* CsCl-type AlNi, +2% uniaxial strain parallel to [110]: PET-MAD-S 1.6 (machine-learned potential) strain energy 2.626 meV/atom, uniaxial tensile stress (negative in compression) 3.634 GPa
* ZnN6 (P21/c), +1.5% uniaxial strain parallel to [010]: r2SCAN+D3(BJ)-ATM strain energy 0.183 meV/atom, uniaxial tensile stress (negative in compression) 0.235 GPa
* rhombohedral WS2, +4.5% [11-20]/[0001] shear strain: GFN1-xTB (tight binding) (remark: doubtful: it relaxed to a cell whose proportions differ from the given one's by over 8%) strain energy 1.536 meV/atom, shearing stress 0.643 GPa
* Ga2CuAsS2 (I-4m2), -2% uniaxial strain parallel to [100]: DFT-r2SCAN strain energy 3.081 meV/atom, uniaxial tensile stress (negative in compression) -2.444 GPa
* GaLiSeS (I212121), under biaxial strain of +1.5% in the (001) plane: DFT-PBEsol strain energy 1.138 meV/atom, mean in-plane stress σ_∥ (positive = tensile) 0.561 GPa
* FeB (Cmcm), +6.75% shear strain between [100] and [001]: HSE12s (remark: doubtful) strain energy 16.57 meV/atom, shearing stress 8.721 GPa
* AuRbC2 (P4/mmm), -1.5% uniaxial strain parallel to [001]: DFT-PBEsol strain energy 7.685 meV/atom, uniaxial tensile stress (negative in compression) -6.562 GPa
* BeNaAgSiSe4 (I-4), -2.4% uniaxial strain along [110], other dimensions held: DFT-r2SCAN strain energy 2.989 meV/atom, uniaxial tensile stress (negative in compression) -1.759 GPa